## TiV3Co8 (P-4m2)
GGA-PBEsol results
net spin moment: 0.34 Bohr magnetons per atom